Calculated properties

PBE+SOC predicts that ZrSiTe (space group P4/nmm) has a DOS within ~0.2 eV of EF of 0.272 states/eV per atom. HSE06 gives a two-dimensional crystal of AsSbSeTe2 an ionization potential of 5.2 eV. PBE predicts that SnMgP2C2 (space group Pmm2) has a DOS within ~0.2 eV of EF of 0.320 states/eV per atom. PBEsol gives Hf2CaPbO6 (space group P4/mmm) (pressure: 6 GPa) a volumetric strain of -3.075 %. PBE+D3(BJ) gives MoWS4 (space group P-6m2) (-1% biaxial strain in the (0001) plane) a strain energy per atom of 3.441 meV/atom and an average of the two in-plane principal stresses (tension taken as positive) of -3.048 GPa. PBEsol predicts that AlInPSb (space group P3m1) has a lowest optical phonon frequency at Γ (imaginary shown as negative) of 46.24 cm⁻¹. PW91 predicts that BiSb3Zr4O14 (space group R-3m) has a theoretical minimum direct energy gap of 2.075 eV. PBEsol predicts that AlInSc3N5 (space group R3m) (biaxially strained by +3% in the (0001) plane) has a unit cell dimension a of 3.233 Å, a c of 37.81 Å, a theoretical density of 5.046 g/cc, a mean NN distance of 2.231 Å, a minimum first-shell distance around N of 2.156 Å and a longest N bond length in the first coordination shell of 2.346 Å.